Compound  Space group  Functional  Result
La6P2TeSe3  C2/m  r2SCAN+rVV10  La 5d orbital occupancy per atom 2.1; La 4f orbital occupancy per atom 0.2; mean energy of the filled lanthanum 4f states measured from the Fermi level -2.42 eV; P 3p orbital occupancy per atom 3.8; mean energy of the filled phosphorus 3p states measured from the Fermi level -2.74 eV; Te 5s orbital occupancy per atom 1.5
In2Y5As  I4/mcm  r2SCAN  As 4s orbital occupancy per atom 1.6; mean energy of the filled arsenic 4s states measured from the Fermi level -11.07 eV; As 4p orbital occupancy per atom 3.9; mean energy of the filled arsenic 4p states measured from the Fermi level -3.13 eV
Ir5WV2  Pbam  r2SCAN  V 3d orbital occupancy per atom 3.8; mean energy of the filled vanadium 3d states measured from the Fermi level -2.35 eV; W 5d orbital occupancy per atom 4.9; mean energy of the filled tungsten 5d states measured from the Fermi level -3.15 eV; Ir 5d orbital occupancy per atom 7.9; mean energy of the filled iridium 5d states measured from the Fermi level -3.70 eV
TlLaS2O6  C2/c  r2SCAN  Tl 6s orbital occupancy per atom 1.9; occupied Tl 6s band centre relative to the VBM -3.32 eV; Tl 6p orbital occupancy per atom 0.6; occupied Tl 6p band centre relative to the VBM -2.61 eV; La 5d orbital occupancy per atom 1.1; occupied La 5d band centre relative to the VBM -4.44 eV
FeBaC  P4/nmm  r2SCAN+rVV10  Ba 5p orbital occupancy per atom 6.0; mean energy of the filled barium 5p states measured from the Fermi level -14.28 eV; Fe 3d orbital occupancy per atom 6.8; mean energy of the filled iron 3d states measured from the Fermi level -2.68 eV; C 2p orbital occupancy per atom 3.6; mean energy of the filled carbon 2p states measured from the Fermi level -4.12 eV
VTi3La2O10  C222  r2SCAN+U  V 3d orbital occupancy per atom 3.3; mean energy of the filled vanadium 3d states measured from the Fermi level -2.88 eV; O 2p orbital occupancy per atom 4.9; mean energy of the filled oxygen 2p states measured from the Fermi level -5.45 eV
C20H10O18Sm2  P-1  r2SCAN+rVV10  O 2p orbital occupancy per atom 4.7; occupied O 2p band centre relative to the VBM -3.46 eV
AlGaCu4La2  P-3m1  r2SCAN  La 5d orbital occupancy per atom 2.2; mean energy of the filled lanthanum 5d states measured from the Fermi level -2.05 eV; La 4f orbital occupancy per atom 0.2; mean energy of the filled lanthanum 4f states measured from the Fermi level -1.83 eV; Cu 3d orbital occupancy per atom 9.7; mean energy of the filled copper 3d states measured from the Fermi level -3.42 eV
BaCrThN4  P21/m  r2SCAN  Th 5f orbital occupancy per atom 0.6; occupied Th 5f band centre relative to the VBM -1.45 eV; N 2p orbital occupancy per atom 4.0; occupied N 2p band centre relative to the VBM -2.03 eV
Ba5IrAu2  C2/c  r2SCAN  Ba 5p orbital occupancy per atom 6.0; mean energy of the filled barium 5p states measured from the Fermi level -14.09 eV; Ir 5d orbital occupancy per atom 8.9; mean energy of the filled iridium 5d states measured from the Fermi level -1.72 eV; Au 5d orbital occupancy per atom 9.9; mean energy of the filled gold 5d states measured from the Fermi level -4.52 eV
Pt3Ru3V2  Pmmm  r2SCAN  V 3d orbital occupancy per atom 3.8; mean energy of the filled vanadium 3d states measured from the Fermi level -2.45 eV; Ru 4d orbital occupancy per atom 7.3; mean energy of the filled ruthenium 4d states measured from the Fermi level -2.87 eV; Pt 5d orbital occupancy per atom 8.8; mean energy of the filled platinum 5d states measured from the Fermi level -4.41 eV
SnAu4Ba  C2/m  r2SCAN  Ba 5p orbital occupancy per atom 6.0; mean energy of the filled barium 5p states measured from the Fermi level -13.87 eV; Au 5d orbital occupancy per atom 9.7; mean energy of the filled gold 5d states measured from the Fermi level -4.49 eV; Sn 5s orbital occupancy per atom 1.7; mean energy of the filled tin 5s states measured from the Fermi level -7.33 eV
Zn3Pd2Sr3  Cmcm  r2SCAN  Pd 4d orbital occupancy per atom 9.7; mean energy of the filled palladium 4d states measured from the Fermi level -3.03 eV; Zn 3d orbital occupancy per atom 10; mean energy of the filled zinc 3d states measured from the Fermi level -7.35 eV
NiMgLa2  P4/mmm  r2SCAN  La 5d orbital occupancy per atom 2.5; mean energy of the filled lanthanum 5d states measured from the Fermi level -1.74 eV; La 4f orbital occupancy per atom 0.2; mean energy of the filled lanthanum 4f states measured from the Fermi level -1.25 eV; Ni 3d orbital occupancy per atom 8.8; mean energy of the filled nickel 3d states measured from the Fermi level -1.75 eV
YGdRb2Se4  P-3m1  r2SCAN+rVV10  Rb 4p orbital occupancy per atom 6.0; occupied Rb 4p band centre relative to the VBM -10.44 eV; Gd 5d orbital occupancy per atom 1.8; Gd 4f orbital occupancy per atom 7.1; occupied Gd 4f band centre relative to the VBM -4.24 eV; Y 4d orbital occupancy per atom 1.7
MnZnB  Cmcm  r2SCAN  Mn 3d orbital occupancy per atom 5.8; mean energy of the filled manganese 3d states measured from the Fermi level -2.78 eV; Zn 3d orbital occupancy per atom 9.9; mean energy of the filled zinc 3d states measured from the Fermi level -7.96 eV; B 2p orbital occupancy per atom 2.9; mean energy of the filled boron 2p states measured from the Fermi level -5.18 eV